Task: estimate the TASK on r2SCAN geometries result for B-doped Ge (Fd-3m, 6.8×10²⁰ cm⁻³, 1.56 at.% substitutional B) (periodic dopants in the neutral charge state, undoped r2SCAN lattice vectors, spin-orbit effects omitted, bottom of the conduction band taken at L) (remark: not checked against measurements).
Answer: zone-folding-corrected Fermi velocity ratio v_F(doped)/v_F(undoped band) 0.99, spectral weight retained by the unfolded band at E_F 99 %, fraction of the band's weight on boron at the Fermi surface 1.1 % and projected weight of the undoped band on the atom to be replaced, at the Fermi surface 1.6 %

Q: What does r²SCAN give for Zr-doped InGaZnO4 (R3m, 11.1% of In sites substituted, 1.4×10²¹ cm⁻³) (crystalline, Ga and Zn in distinct layers, ordered neutral dopants, lattice constants fixed at pristine r2SCAN values, SOC neglected) (remark: not checked against measurements)?
A: The zone-folding-corrected Fermi velocity ratio v_F(doped)/v_F(undoped band) is 0.97, the spectral weight retained by the unfolded band at E_F is 96 %, the fraction of the band's weight on zirconium at the Fermi surface is 1.1 % and the projected weight of the undoped band on the atom to be replaced, at the Fermi surface is 3.0 %.

Q: What does LAK on r2SCAN geometries give for InGaZnO4 (R3m) with Sb on 11.1% of the Zn sites (1.4×10²¹ cm⁻³) (crystal with Ga and Zn in separate layers, periodic array of neutral dopants, at the undoped r2SCAN lattice, no spin-orbit coupling) (remark: not checked against measurements)?
A: The zone-folding-corrected Fermi velocity ratio v_F(doped)/v_F(undoped band) is 0.90, the spectral weight retained by the unfolded band at E_F is 81 %, the fraction of the band's weight on antimony at the Fermi surface is 3.9 % and the projected weight of the undoped band on the atom to be replaced, at the Fermi surface is 0.9 %.

Q: What does TASK on r2SCAN geometries give for Lu-doped InGaZnO4 (R3m, 11.1% of In sites substituted, 1.4×10²¹ cm⁻³) (crystalline, Ga and Zn in distinct layers, ordered neutral dopants, lattice constants fixed at pristine r2SCAN values, SOC neglected) (remark: not checked against measurements)?
A: The conduction-band velocity normalised to the undoped value, after correction for supercell folding, at the energy to which one electron per dopant would fill the band is 1, the spectral weight of the unfolded conduction band at the hypothetical E_F for n = N_dopant is 97 %, the Lu character of the conduction band at the Fermi level corresponding to one electron per dopant is 0.7 % and the host CB weight on the substitution site before doping (at E_F for one electron per dopant) is 2.8 %.